* Cl-terminated Si(110), reaction SiH3(g) + Cl* → SiH3Cl(g) (abstraction by a radical) at a surface Si atom, 1.25 nm² supercell: HSE06-D3(BJ)//r2SCAN+rVV10 (remark: not checked against measurements; includes the strain of a crowded layer) adsorption energy before reaction (negative if bound) -0.20 eV, reaction energy (from the separated reactants to the separated products) -1.03 eV, reaction energy (from the separated reactants to the adsorbed products, before desorption) -1.38 eV, desorption energy of the gaseous product 0.36 eV
* (0001) face of alpha-quartz SiO₂ bearing 9.7 geminal silanols per square nanometer, etch step (*O)2SiF2 + H2S(g) → (*O)SiF2(SH) + *OH (H2S breaking the Si-O back bond), cell area 1.44 nm²: RPBE//r2SCAN+rVV10 (remark: not checked against measurements) adsorption energy before reaction (negative if bound) -0.15 eV, reaction energy (from the separated reactants to the product) 1.09 eV